DFT results

We ran LAK on r2SCAN geometries on CdTe (F-43m) with Sb on 3.12% of the Te sites (4.5×10²⁰ cm⁻³) (periodic array of neutral dopants, at the undoped r2SCAN+rVV10 lattice, no spin-orbit coupling) (remark: the same calculation in HSE06 missed its lab check) and found that its calculated band gap change of the undoped host at the same hole concentration in a jellium background is 0.007 eV, its increase in the absorption threshold energy on adding the same number of holes to the undoped host in jellium is 0.257 eV, its hole effective mass from the plasma frequency (undoped host in jellium, same p) is 0.622 mₑ and its unscreened ħω_p (undoped host, same hole concentration in jellium) is 1.00 eV.
When Zn2SnO4 (P4122) doped to 1.5×10²¹ cm⁻³ with Ce on the Zn sublattice (6.25% of sites) (dopants: neutral and periodic, site neighbors: 4 O, lattice: undoped r2SCAN, site symmetry: 2, SOC: off) is calculated with LAK on r2SCAN geometries (remark: the same calculation in HSE06 missed its lab check), the calculated electron-induced band gap change in the pristine host (jellium model, equal carrier density) is -0.008 eV, the increase in the optical gap ΔEg,opt (undoped host, equal electron density in jellium) is 1.353 eV, the electron optical effective mass (undoped host, same electron concentration, jellium background) is 0.465 mₑ and the bare plasma frequency ωp of the dopant-free host with equally many electrons in jellium is 2.14 eV.
We ran HSE06 on r2SCAN geometries on Pmc21 MgZnO2 doped with 1.3×10^21 cm^-3 Zr on Mg sites (6.25% substitution) (ordered alloy, periodically repeated neutral dopants, lattice constants fixed at the undoped r2SCAN values, no SOC) (remark: this method missed its lab check) and found that its calculated electron-induced band gap change in the pristine host (jellium model, equal carrier density) is -0.300 eV, its increase in the optical gap ΔEg,opt (undoped host, equal electron density in jellium) is 1.419 eV, its electron optical effective mass (undoped host, same electron concentration, jellium background) is 0.548 mₑ and its bare plasma frequency ωp of the dopant-free host with equally many electrons in jellium is 2.58 eV.
We ran LAK on r2SCAN+rVV10 geometries on γ-InSe (R3m) with 3.12 % of the In atoms substituted by Zn, i.e. 5.3×10²⁰ Zn per cm³ (bulk layered host, neutral dopants in periodic supercell geometry at the site neighboring 3 Se and 1 In (bottom half of the layer in z), lattice held at undoped r2SCAN+rVV10 values, site sym. 3m, w/o SOC) (remark: the same calculation in HSE06 missed its lab check; another form is close in energy, and other methods may prefer it) and found that its calculated band gap change of the undoped host at the same hole concentration in a jellium background is 0.011 eV, its increase in the absorption threshold energy on adding the same number of holes to the undoped host in jellium is 0.609 eV, its hole effective mass from the plasma frequency (undoped host in jellium, same p) is 0.562 mₑ and its unscreened ħω_p (undoped host, same hole concentration in jellium) is 1.14 eV.
When Zn2SnO4 (P4122) doped with In on 3.12% of the Zn sites (7.7×10²⁰ cm⁻³) (dopants: neutral and periodic, site neighbors: 6 O, lattice: undoped r2SCAN, site symmetry: 2, SOC: off) is calculated with TASK on r2SCAN geometries (remark: the same calculation in HSE06 missed its lab check; another form is close in energy, and other methods may prefer it), the calculated electron-induced band gap change in the pristine host (jellium model, equal carrier density) is -0.028 eV, the increase in the optical gap ΔEg,opt (undoped host, equal electron density in jellium) is 0.858 eV, the electron optical effective mass (undoped host, same electron concentration, jellium background) is 0.414 mₑ and the bare plasma frequency ωp of the dopant-free host with equally many electrons in jellium is 1.60 eV.
We ran DFT-r2SCAN on SiGe (F-43m) at a substitutional V doping level of 7.3×10²⁰ cm⁻³ (Ge-site dopant fraction x = 3.12%) (ordered alloy, periodically repeated neutral dopants, lattice constants fixed at the undoped r2SCAN values, no SOC) (remark: the same calculation in HSE06 missed its lab check) and found that its calculated band gap change of the undoped host at the same hole concentration in a jellium background is 0.016 eV, its hole effective mass from the plasma frequency (undoped host in jellium, same p) is 0.318 mₑ and its unscreened ħω_p (undoped host, same hole concentration in jellium) is 1.78 eV.
When CdTe (F-43m) at a substitutional Br doping level of 4.5×10²⁰ cm⁻³ (Te-site dopant fraction x = 3.12%) (neutral dopants in a periodic supercell, lattice constants fixed at the undoped r2SCAN+rVV10 values, without SOC) is calculated with DFT-r2SCAN (remark: the same calculation in HSE06 missed its lab check), the calculated electron-induced band gap change in the pristine host (jellium model, equal carrier density) is -0.011 eV.
We ran LAK on r2SCAN geometries on Zn2SnO4 (P4122) doped to 1.5×10²¹ cm⁻³ with Zr on the Zn sublattice (6.25% of sites) (dopants: neutral and periodic, site neighbors: 6 O, lattice: undoped r2SCAN, site symmetry: 2, SOC: off) (remark: the same calculation in HSE06 missed its lab check; another form is close in energy, and other methods may prefer it) and found that its calculated electron-induced band gap change in the pristine host (jellium model, equal carrier density) is -0.019 eV, its increase in the optical gap ΔEg,opt (undoped host, equal electron density in jellium) is 1.898 eV, its electron optical effective mass (undoped host, same electron concentration, jellium background) is 0.570 mₑ and its bare plasma frequency ωp of the dopant-free host with equally many electrons in jellium is 2.73 eV.
We ran TASK on r2SCAN geometries on InSb (F-43m) at a substitutional S doping level of 9.0×10²⁰ cm⁻³ (Sb-site dopant fraction x = 6.25%) (neutral dopants in a periodic supercell, lattice constants fixed at the undoped r2SCAN+rVV10 values, without SOC) (remark: the same calculation in HSE06 missed its lab check) and found that its calculated electron-induced band gap change in the pristine host (jellium model, equal carrier density) is -0.018 eV.
We ran LAK on r2SCAN geometries on S-doped InN (P63mc, 1.39% of N sites substituted, 4.5×10²⁰ cm⁻³) (neutral dopants in a periodic supercell, undoped r2SCAN lattice parameters, without SOC) (remark: the same calculation in HSE06 missed its lab check) and found that its calculated electron-induced band gap change in the pristine host (jellium model, equal carrier density) is -0.009 eV, its increase in the optical gap ΔEg,opt (undoped host, equal electron density in jellium) is 1.274 eV, its electron optical effective mass (undoped host, same electron concentration, jellium background) is 0.325 mₑ and its bare plasma frequency ωp of the dopant-free host with equally many electrons in jellium is 1.37 eV.
We ran DFT-r2SCAN on F_O-substituted α-Ga2O3 (R-3c) at an F fraction of 1.04% on the O site, 6.5×10²⁰ cm⁻³ (neutral dopants in a periodic supercell, undoped r2SCAN lattice parameters, without SOC) (remark: the same calculation in HSE06 missed its lab check) and found that its calculated electron-induced band gap change in the pristine host (jellium model, equal carrier density) is -0.009 eV, its electron optical effective mass (undoped host, same electron concentration, jellium background) is 0.373 mₑ and its bare plasma frequency ωp of the dopant-free host with equally many electrons in jellium is 1.55 eV.
When AlSb (F-43m) at a substitutional Te doping level of 2.7×10²⁰ cm⁻³ (Sb-site dopant fraction x = 1.56%) (neutral dopants in a periodic supercell, lattice constants fixed at the undoped r2SCAN+rVV10 values, without SOC) is calculated with DFT-r2SCAN (remark: the same calculation in HSE06 missed its lab check), the calculated electron-induced band gap change in the pristine host (jellium model, equal carrier density) is -0.004 eV, the electron optical effective mass (undoped host, same electron concentration, jellium background) is 0.390 mₑ and the bare plasma frequency ωp of the dopant-free host with equally many electrons in jellium is 0.973 eV.
When GaAlAs2:Zn (P-4m2, 12.5% of Ga sites, [Zn] = 1.4×10²¹ cm⁻³) (ordered alloy, periodically repeated neutral dopants, lattice constants fixed at the undoped r2SCAN values, no SOC) is calculated with DFT-r2SCAN (remark: the same calculation in HSE06 missed its lab check), the calculated band gap change of the undoped host at the same hole concentration in a jellium background is 0.026 eV, the increase in the absorption threshold energy on adding the same number of holes to the undoped host in jellium is 0.409 eV, the hole effective mass from the plasma frequency (undoped host in jellium, same p) is 0.514 mₑ and the unscreened ħω_p (undoped host, same hole concentration in jellium) is 1.92 eV.
When bulk AlP (F-43m) in which S substitutes for 6.25% of the P (N_S = 1.5×10²¹ cm⁻³) (neutral dopants in a periodic supercell, undoped r2SCAN lattice parameters, without SOC) is calculated with LAK on r2SCAN geometries (remark: the same calculation in HSE06 missed its lab check), the calculated electron-induced band gap change in the pristine host (jellium model, equal carrier density) is -0.013 eV, the electron optical effective mass (undoped host, same electron concentration, jellium background) is 0.483 mₑ and the bare plasma frequency ωp of the dopant-free host with equally many electrons in jellium is 2.08 eV.
When I-doped SnO2 (P42/mnm, 3.12% of O sites substituted, 1.7×10²¹ cm⁻³) (periodic array of neutral dopants, undoped r2SCAN lattice, site symmetry m, no SOC) is calculated with TASK on r2SCAN geometries (remark: the same calculation in HSE06 missed its lab check; the host is distorted throughout the cell; another form is close in energy, and other methods may prefer it), the calculated electron-induced band gap change in the pristine host (jellium model, equal carrier density) is -0.030 eV, the increase in the optical gap ΔEg,opt (undoped host, equal electron density in jellium) is 1.717 eV, the electron optical effective mass (undoped host, same electron concentration, jellium background) is 0.456 mₑ and the bare plasma frequency ωp of the dopant-free host with equally many electrons in jellium is 2.28 eV.
When AlSb (F-43m) with C on 6.25% of the Sb sites (1.1×10²¹ cm⁻³) (periodic array of neutral dopants, at the undoped r2SCAN+rVV10 lattice, no spin-orbit coupling) is calculated with DFT-r2SCAN (remark: the same calculation in HSE06 missed its lab check), the calculated band gap change of the undoped host at the same hole concentration in a jellium background is 0.034 eV, the hole effective mass from the plasma frequency (undoped host in jellium, same p) is 0.446 mₑ and the unscreened ħω_p (undoped host, same hole concentration in jellium) is 1.82 eV.
When BAs (F-43m) at a substitutional Te doping level of 5.7×10²⁰ cm⁻³ (As-site dopant fraction x = 1.56%) (neutral dopants in a periodic supercell, undoped r2SCAN lattice parameters, without SOC) is calculated with DFT-r2SCAN (remark: the same calculation in HSE06 missed its lab check), the calculated electron-induced band gap change in the pristine host (jellium model, equal carrier density) is -0.005 eV, the electron optical effective mass (undoped host, same electron concentration, jellium background) is 0.330 mₑ and the bare plasma frequency ωp of the dopant-free host with equally many electrons in jellium is 1.54 eV.
When Be-substituted Si3Ge (P-4m2, 6.25% of Ge atoms replaced, dopant density 7.5×10²⁰ cm⁻³) (ordered alloy, periodically repeated neutral dopants, lattice constants fixed at the undoped r2SCAN values, no SOC) is calculated with DFT-r2SCAN (remark: the same calculation in HSE06 missed its lab check), the calculated band gap change of the undoped host at the same hole concentration in a jellium background is 0.031 eV, the hole effective mass from the plasma frequency (undoped host in jellium, same p) is 0.376 mₑ and the unscreened ħω_p (undoped host, same hole concentration in jellium) is 2.35 eV.
We ran LAK on r2SCAN geometries on bulk ZnTe (F-43m) in which P substitutes for 6.25% of the Te (N_P = 1.1×10²¹ cm⁻³) (neutral dopants in a periodic supercell, lattice constants fixed at the undoped r2SCAN+rVV10 values, without SOC) (remark: the same calculation in HSE06 missed its lab check) and found that its calculated band gap change of the undoped host at the same hole concentration in a jellium background is 0.005 eV, its increase in the absorption threshold energy on adding the same number of holes to the undoped host in jellium is 0.458 eV, its hole effective mass from the plasma frequency (undoped host in jellium, same p) is 0.552 mₑ and its unscreened ħω_p (undoped host, same hole concentration in jellium) is 1.67 eV.
When Si3Ge (P-4m2) with Tl on 1.04% of the Si sites (3.8×10²⁰ cm⁻³) (ordered alloy, periodic array of neutral dopants, site beside 2 Si and 2 Ge, at the undoped r2SCAN lattice, site symmetry mm2, no spin-orbit coupling) is calculated with TASK on r2SCAN geometries (remark: the same calculation in HSE06 missed its lab check; another form is close in energy, and other methods may prefer it), the calculated band gap change of the undoped host at the same hole concentration in a jellium background is 0.008 eV, the hole effective mass from the plasma frequency (undoped host in jellium, same p) is 0.295 mₑ and the unscreened ħω_p (undoped host, same hole concentration in jellium) is 1.33 eV.
When c-BN:C (F-43m) with C_N on 3.12% of N sites, 2.7×10²¹ cm⁻³ (periodic impurity array (q = 0), undoped r2SCAN latt. params., site sym. -43m, w/o SOC) is calculated with LAK on r2SCAN geometries (remark: the same calculation in HSE06 missed its lab check; another form is close in energy, and other methods may prefer it), the calculated band gap change of the undoped host at the same hole concentration in a jellium background is 0.054 eV, the hole effective mass from the plasma frequency (undoped host in jellium, same p) is 0.721 mₑ and the unscreened ħω_p (undoped host, same hole concentration in jellium) is 2.25 eV.
When GaP (F-43m) at a substitutional Be doping level of 3.9×10²⁰ cm⁻³ (Ga-site dopant fraction x = 1.56%) (neutral dopants in a periodic supercell, undoped r2SCAN lattice parameters, without SOC) is calculated with LAK on r2SCAN geometries (remark: the same calculation in HSE06 missed its lab check), the calculated band gap change of the undoped host at the same hole concentration in a jellium background is 0.011 eV, the hole effective mass from the plasma frequency (undoped host in jellium, same p) is 0.474 mₑ and the unscreened ħω_p (undoped host, same hole concentration in jellium) is 1.06 eV.
When heavily As-doped diamond (Fd-3m, doping concentration 1.4 × 10²¹ cm⁻³, 0.781% of C lattice sites) (neutral dopants in a periodic supercell, undoped r2SCAN lattice parameters, without SOC) is calculated with LAK on r2SCAN geometries (remark: the same calculation in HSE06 missed its lab check), the calculated electron-induced band gap change in the pristine host (jellium model, equal carrier density) is -0.007 eV, the electron optical effective mass (undoped host, same electron concentration, jellium background) is 0.412 mₑ and the bare plasma frequency ωp of the dopant-free host with equally many electrons in jellium is 2.15 eV.
We ran DFT-r2SCAN on wurtzite CdS (P63mc) with Cl on 6.25% of the S sites (1.2×10²¹ cm⁻³) (periodic array of neutral dopants, at the undoped r2SCAN+rVV10 lattice, no spin-orbit coupling) (remark: the same calculation in HSE06 missed its lab check) and found that its calculated electron-induced band gap change in the pristine host (jellium model, equal carrier density) is -0.037 eV, its increase in the optical gap ΔEg,opt (undoped host, equal electron density in jellium) is 1.548 eV, its electron optical effective mass (undoped host, same electron concentration, jellium background) is 0.507 mₑ and its bare plasma frequency ωp of the dopant-free host with equally many electrons in jellium is 1.84 eV.
When AlP (F-43m) with Si on 6.25% of the Al sites (1.5×10²¹ cm⁻³) (periodic array of neutral dopants, at the undoped r2SCAN lattice, no spin-orbit coupling) is calculated with HSE06 on r2SCAN geometries (remark: this method missed its lab check), the calculated electron-induced band gap change in the pristine host (jellium model, equal carrier density) is -0.074 eV, the electron optical effective mass (undoped host, same electron concentration, jellium background) is 0.433 mₑ and the bare plasma frequency ωp of the dopant-free host with equally many electrons in jellium is 2.20 eV.
We ran DFT-r2SCAN on BAs (F-43m) at a substitutional Sn doping level of 5.7×10²⁰ cm⁻³ (B-site dopant fraction x = 1.56%) (neutral dopants in a periodic supercell, undoped r2SCAN lattice parameters, without SOC) (remark: the same calculation in HSE06 missed its lab check) and found that its calculated electron-induced band gap change in the pristine host (jellium model, equal carrier density) is -0.005 eV, its electron optical effective mass (undoped host, same electron concentration, jellium background) is 0.330 mₑ and its bare plasma frequency ωp of the dopant-free host with equally many electrons in jellium is 1.54 eV.
When InSb (F-43m) at a substitutional Cd doping level of 2.3×10²⁰ cm⁻³ (In-site dopant fraction x = 1.56%) (neutral dopants in a periodic supercell, lattice constants fixed at the undoped r2SCAN+rVV10 values, without SOC) is calculated with DFT-r2SCAN (remark: the same calculation in HSE06 missed its lab check), the calculated band gap change of the undoped host at the same hole concentration in a jellium background is 0.002 eV, the increase in the absorption threshold energy on adding the same number of holes to the undoped host in jellium is 0.259 eV, the hole effective mass from the plasma frequency (undoped host in jellium, same p) is 0.365 mₑ and the unscreened ħω_p (undoped host, same hole concentration in jellium) is 0.922 eV.
We ran TASK on r2SCAN geometries on bulk BAs (F-43m) in which Ge substitutes for 3.12% of the B (N_Ge = 1.1×10²¹ cm⁻³) (neutral dopants in a periodic supercell, undoped r2SCAN lattice parameters, without SOC) (remark: the same calculation in HSE06 missed its lab check) and found that its calculated electron-induced band gap change in the pristine host (jellium model, equal carrier density) is -0.020 eV, its electron optical effective mass (undoped host, same electron concentration, jellium background) is 0.347 mₑ and its bare plasma frequency ωp of the dopant-free host with equally many electrons in jellium is 2.13 eV.
We ran LAK on r2SCAN geometries on ZnSe (F-43m) with As on 6.25% of the Se sites (1.4×10²¹ cm⁻³) (periodic array of neutral dopants, at the undoped r2SCAN lattice, no spin-orbit coupling) (remark: the same calculation in HSE06 missed its lab check) and found that its calculated band gap change of the undoped host at the same hole concentration in a jellium background is 0.025 eV, its increase in the absorption threshold energy on adding the same number of holes to the undoped host in jellium is 0.437 eV, its hole effective mass from the plasma frequency (undoped host in jellium, same p) is 0.747 mₑ and its unscreened ħω_p (undoped host, same hole concentration in jellium) is 1.59 eV.